Computed values

PBEsol on rescaled r2SCAN geometries run on additional O atom in a-W64B20N16, most favorable site in a single supercell, 1.99, 2.19, 2.21 and 2.27 Å from nearby W atoms, zero-point energy not included (remark: not checked against measurements; a most stable site has a host atom moved to another place, and a lower one may have been missed; a learned potential made the glass) finished: solution energy E_sol at the lowest-energy site (per atom, referenced to triplet O2 gas) = -2.79 eV
DFT-r2SCAN run on additional N atom in a-W4N, one amorphous cell, energetically most favourable site, W 2.03 Å, W 2.06 Å, W 2.13 Å, W 2.14 Å, W 2.16 Å nearby, zero-point energy excluded (remark: not checked against measurements; a learned potential made the glass) finished: absorption energy per atom at the most stable site relative to N2 gas = -1.37 eV
DFT-r2SCAN run on additional Ar atom in a-Ti35Si22N43, in one cell, at the most stable site, with nearby atoms Ti 2.83, N 2.90, N 2.91, N 3.03, Ti 3.15, N 3.21, Si 3.25, Ti 3.46 Å away, without zero-point energy (remark: not checked against measurements; a learned potential made the glass) finished: minimum solution energy per Ar atom, referenced to gaseous Ar = 0.85 eV
RPBE on rescaled r2SCAN geometries run on an extra He atom in amorphous Ru50Ta50, in one cell, at the most stable site, with nearby atoms Ta 1.89, Ta 2.22, Ru 2.37 Å away, without zero-point energy (remark: not checked against measurements; a learned potential made the glass) finished: minimum solution energy per He atom, referenced to gaseous He = 2.96 eV
PBEsol on rescaled r2SCAN geometries run on additional Ar atom in a-TiSi, averaged over cells, excluding ZPE (remark: not checked against measurements; a site's energy may be too low, if the glass itself settled; a most stable site has a host atom moved to another place, and a lower one may have been missed; a learned potential made the glass) finished: minimum solution energy per Ar atom, referenced to gaseous Ar = 4.37 eV
RPBE on rescaled PBEsol geometries run on additional O atom in a-VN, begun with parallel moments, mean over cells, without zero-point energy (remark: not checked against measurements; a most stable site has a host atom moved to another place, and a lower one may have been missed; the glass itself settled at a site, which makes this unsure; the magnetic state may change with the impurity at a site; a learned potential made the glass) finished: solution energy E_sol at the lowest-energy site (per atom, referenced to triplet O2 gas) = -2.73 eV
PBEsol on rescaled r2SCAN geometries run on an extra F atom in amorphous Ru80P20, in one cell, at the most stable site, with nearby atoms Ru 2.17, Ru 2.25, Ru 2.45, Ru 2.47 Å away, without zero-point energy (remark: not checked against measurements; a most stable site has a host atom moved to another place, and a lower one may have been missed; a learned potential made the glass) finished: absorption energy per atom at the most stable site relative to F2 gas = -0.53 eV